Computed values

DFT-LDA run on Cd5S3Te2 in Cm, No. 8, neutral Cd antisite on the Te site (site 1 of 2), supercell size: 30 atoms, reference: pure elements (remark: doubtful: it includes the strain energy of another functional's geometry) finished: formation energy = 2.70 eV
PET-OMat-S (machine-learned potential) run on MnFeSi in P3m1, No. 156, neutral missing Mn atom (8-fold site), supercell size: 36 atoms, reference: pure elements (remark: not the ground state) finished: formation energy = 1.16 eV
r2SCAN+rVV10 run on Ba2In2O5 in Pmm2, neutral O vacancy (site 4 of 4), 36-atom cell, from the pure elements (remark: doubtful: it includes the strain energy of another functional's geometry) finished: formation energy = 3.03 eV
DFT (PBEsol) run on Hf4ZrS2Se8 in P3m1, No. 156, neutral Zr self-interstitial, supercell size: 45 atoms, reference: pure elements (remark: doubtful: it includes the strain energy of another functional's geometry) finished: formation energy = -1.23 eV
HSE06 hybrid DFT run on Si4C in C2, No. 5, neutral missing C atom, Si-rich case, periodic cell with 40 atoms (remark: doubtful: it includes the strain energy of another functional's geometry) finished: formation energy = 2.76 eV
HSE06 hybrid DFT run on Sn3Ge3Si2 in R3m, No. 160, neutral missing Si atom (site 2 of 2), supercell size: 32 atoms, reference: pure elements (remark: doubtful: it includes the strain energy of another functional's geometry) finished: formation energy = 1.40 eV
r2SCAN meta-GGA run on Na2ScSbTe4 in P2/m, neutral Te-on-Sb antisite, 32-atom cell, from the pure elements (remark: doubtful) finished: formation energy = 1.46 eV
r2SCAN meta-GGA run on GaAlBN3 in Cmc21, neutral N vacancy (site 1 of 3), 24-atom cell, from the pure elements finished: formation energy = 4.98 eV
PET-OMat-S (machine-learned potential) run on Y8Ge5Te in I-4, neutral Y-on-Ge antisite (site 1 of 2), 28-atom cell, from the pure elements finished: formation energy = 4.21 eV
DFT (PBEsol) run on Mo7RuN8 in P3m1, No. 156, neutral missing Mo atom (site 1 of 3), supercell size: 32 atoms, reference: pure elements finished: formation energy = 1.37 eV
DFT (PBEsol) run on Ca3Mg3In8 in C2/m, No. 12, neutral missing Mg atom (next to 6 In and 2 Mg), supercell size: 28 atoms, reference: pure elements finished: formation energy = 0.47 eV
SevenNet-l3i5 (machine-learned potential) run on Co5Ni3Cu2 in Pm, neutral Ni vacancy (next to 4 Co, 2 Cu and 6 Ni), 40-atom cell, from the pure elements finished: formation energy = 1.48 eV
N12 run on Nb6Mn5Ru in Immm, neutral Nb vacancy (next to 6 Mn, 6 Nb and 2 Ru), 24-atom cell, from the pure elements (remark: doubtful: it includes the strain energy of another functional's geometry) finished: formation energy = 3.64 eV
DFT (PBEsol) run on glaserite K3NaS2O8, neutral missing S atom, supercell size: 28 atoms, reference: pure elements finished: formation energy = 13.84 eV
PET-OMat-S (machine-learned potential) run on Hf6RhSn2 in P-62m, No. 189, neutral Hf antisite on the Sn site, supercell size: 27 atoms, reference: pure elements finished: formation energy = 1.30 eV
DFT (PBEsol) run on ScHf2Mn9 in C2/m, No. 12, neutral O at an interstitial site, supercell size: 36 atoms, reference: pure elements (remark: doubtful: it relaxed to a cell whose proportions differ from the given one's by over 8%) finished: formation energy = -1.12 eV